First-principles data

Compound, Space group, Case, Method, Remark, Result
polar orthorhombic HfO2, Pca21, "(H_i + Sc_Hf) complex, in its lowest form at each charge", r2SCAN meta-GGA, not checked against measurements, "ΔV_rel (q = -2, EF = EV) 4.7 Å³; relaxation volume for q = -2, EF at the CBM 1.1 Å³; gradient of formation energy against tensile biaxial strain, (001) plane, charge -2, p-type limit (EF at VBM) -28 meV/%; linear coefficient of E_f(ε) for uniaxial stress in the [100] direction, ε > 0 in tension, charge state -2, εF at the VBM 51 meV/%"
one Cr adatom on the clean monoclinic ZrO2(-111) surface, -, -, r2SCAN+rVV10, -, nearest O neighbor distance at the minimum-energy binding site 2.01 Å; zad − z_top(clean) at the lowest-energy site 0.34 Å; Bader partial charge at the energetically preferred site 0.77 e; absolute Hirshfeld spin moment of the adatom at its most stable site 3.77 μB